Simulation summary

* In1 Li1 O2 (space group I41/amd), titanium substitutional on indium (Ti_In), 12.5% Ti-doped: RPBE+U (remark: doubtful) net spin moment of the cell 0.293 μB, largest spin moment on one atom 0.231 μB
* ordered Hf0.75Ti0.25S2 (space group P2/m), neutral sulfur-site vacancy (V_S) (site 2 of 3), 24-atom supercell: r2SCAN+D3(BJ) net spin moment of the cell 2 μB, largest spin moment on one atom 0.927 μB
* ordered In0.5Al0.5As (space group R3m), tin substitutional on arsenic (Sn_As) (next to 1 Al and 3 In), 25% Sn-doped: DFT-PBE (remark: doubtful) net spin moment of the cell 0.225 μB, largest spin moment on one atom 0.080 μB
* InGaP2 (space group P3m1), neutral Ga vacancy (site 2 of 3), 36-atom cell: DFT-PBE (remark: doubtful: the moment doesn't fit the electron count, so bands are partly filled on this k-mesh) net spin moment of the cell 1.222 μB, largest spin moment on one atom 0.182 μB
* Cu1 Li5 O2 S1 (space group P4/mmm), chlorine substitutional on sulfur (Cl_S), 1/4 substitution: r2SCAN+rVV10 (remark: doubtful: the moment doesn't fit the electron count, so bands are partly filled on this k-mesh) net spin moment of the cell 0.852 μB, largest spin moment on one atom 0.019 μB
* Al1 As1 Ga2 P2 (space group P3m1), silicon substitutional on phosphorus (Si_P) (next to 3 Al and 1 Ga), 1/8 substitution: RPBE+D3 (remark: doubtful) net spin moment of the cell 0.208 μB, largest spin moment on one atom 0.023 μB
* Si3GeO8 (space group Cmmm), neutral Si vacancy (site 1 of 2), 24-atom cell: revPBE (remark: doubtful: the moment doesn't fit the electron count, so bands are partly filled on this k-mesh) net spin moment of the cell 3.656 μB, largest spin moment on one atom 0.333 μB
* diamond (C), substitutional boron impurity (B_C), 1/32 substitution: DFT-r2SCAN (remark: doubtful) net spin moment of the cell 0.338 μB, largest spin moment on one atom 0.027 μB
* Ge3 N4 (space group I-43d), neutral interstitial fluorine atom (F_i), 28-atom supercell: LAK net spin moment of the cell 1 μB, largest spin moment on one atom 0.109 μB
* N2 Sn1 Zn1 (space group R3m), neutral zinc antisite on the tin site (Zn_Sn), 28-atom supercell: DFT-PBE (remark: doubtful) net spin moment of the cell 0.168 μB, largest spin moment on one atom 0.039 μB
* Al1 Ga2 N2 P1 (space group Cm), zinc substitutional on aluminum (Zn_Al) (site 2 of 2), 16.7% Zn-doped: DFT-PBE (remark: doubtful) net spin moment of the cell 0.241 μB, largest spin moment on one atom 0.017 μB
* InGa5N6 (space group P1), neutral Ga vacancy (site 2 of 5), 24-atom cell: DFT-r2SCAN net spin moment of the cell 3.002 μB, largest spin moment on one atom 0.555 μB
* N8 Si5 Zr1 (space group I-4), neutral nitrogen self-interstitial (N_i), 28-atom supercell: DFT (LDA) net spin moment of the cell 1 μB, largest spin moment on one atom 0.147 μB
* high-temperature clinoenstatite (MgSiO3), gold substitutional on magnesium (Au_Mg) (site 2 of 2), 1/8 substitution: DFT-PBEsol net spin moment of the cell 1 μB, largest spin moment on one atom 0.538 μB
* ordered Mg0.5Zn0.5O (space group R-3m), neutral interstitial fluorine atom (F_i), 28-atom supercell: DFT-PBEsol net spin moment of the cell 1 μB, largest spin moment on one atom 0.393 μB
* periclase (MgO), nitrogen substitutional on oxygen (N_O), 1/27 substitution: DFT-PBE net spin moment of the cell 1 μB, largest spin moment on one atom 0.443 μB
* Ga2 N3 Sc1 (space group P3m1), neutral interstitial lithium atom (Li_i), 48-atom supercell: DFT-PBEsol (remark: doubtful: the moment doesn't fit the electron count, so bands are partly filled on this k-mesh) net spin moment of the cell 0.870 μB, largest spin moment on one atom 0.121 μB
* SnSi7 (space group R3m), In substituting for Sn, 1 in 4: DFT-PBE (remark: doubtful: the moment doesn't fit the electron count, so bands are partly filled on this k-mesh) net spin moment of the cell 0.555 μB, largest spin moment on one atom 0.045 μB
* ScInN2 (space group R-3m), C substituting for N, 1 in 14: DFT-PBEsol (remark: doubtful: the moment doesn't fit the electron count, so bands are partly filled on this k-mesh) net spin moment of the cell 0.701 μB, largest spin moment on one atom 0.133 μB
* GaAlP2 (space group R3m), Sn substituting for P (next to 3 Al and 1 Ga), under +4.5% of biaxial strain in the (0001) plane ({111} on the underlying cubic axes), 1 in 14: DFT-PBE net spin moment of the cell 0.926 μB, largest spin moment on one atom 0.114 μB
* Mg3ZnO4 (space group C2/m), Cu substituting for Zn, 1 in 4: mBJ net spin moment of the cell 1 μB, largest spin moment on one atom 0.799 μB
* O6 Sc1 Y3 (space group R3), barium substitutional on yttrium (Ba_Y) (site 1 of 3), 1/9 substitution: DFT-PBE net spin moment of the cell 1 μB, largest spin moment on one atom 0.201 μB
* Na2SO4 (space group Cmcm), neutral Na vacancy (6-fold site), 28-atom cell: DFT-PBEsol net spin moment of the cell 1 μB, largest spin moment on one atom 0.112 μB
* Ti3Si3N8 (space group P-6), Ga substituting for Ti, 1 in 6: DFT-PBEsol (remark: doubtful: the moment doesn't fit the electron count, so bands are partly filled on this k-mesh) net spin moment of the cell 0.845 μB, largest spin moment on one atom 0.134 μB
* B1 N1 (space group Fmm2), neutral nitrogen-site vacancy (V_N), 24-atom supercell: r2SCAN+rVV10 net spin moment of the cell 0.970 μB, largest spin moment on one atom 0.103 μB
* Al2 S6 Zn3 (space group R3), indium substitutional on zinc (In_Zn), 1/9 substitution: DFT-PBEsol (remark: doubtful: the moment doesn't fit the electron count, so bands are partly filled on this k-mesh) net spin moment of the cell 0.875 μB, largest spin moment on one atom 0.229 μB
* ordered Sn0.5Ge0.5Se2 (space group I-4), gallium substitutional on tin (Ga_Sn), 1/5 substitution: DFT-PBEsol net spin moment of the cell 0.925 μB, largest spin moment on one atom 0.109 μB
* Hf1 O8 Sn3 (space group Pmmm), neutral tin-site vacancy (V_Sn) (site 1 of 3), 24-atom supercell: DFT-PBE net spin moment of the cell 3.97 μB, largest spin moment on one atom 0.479 μB
* γ-GaSe (space group R3m), Br substituting for Se (site 2 of 2), under -1.5% of biaxial strain in the (0001) plane, 7.14% Br: optB88-vdW (remark: doubtful) net spin moment of the cell 0.000 μB, largest spin moment on one atom 0.000 μB
* As1 F1 H4 (space group P63mc), selenium substitutional on fluorine (Se_F), 1/6 substitution: RPBE net spin moment of the cell 1 μB, largest spin moment on one atom 0.531 μB
* F6 K2 Ti1 (space group P-3m1), neutral potassium-site vacancy (V_K), 27-atom supercell: DFT-r2SCAN net spin moment of the cell 1 μB, largest spin moment on one atom 0.103 μB
* beta-cristobalite SiO2 (space group I-42d), neutral silicon-site vacancy (V_Si), 24-atom supercell: r2SCAN+rVV10 net spin moment of the cell 4 μB, largest spin moment on one atom 0.741 μB